First-principles data

BaHOI (Pnma), Ca replacing Ba (CaBa), site fraction 1/8 by HSE06 (remark: doubtful: it includes the strain energy of another functional's geometry) -> substitution energy 0.46 eV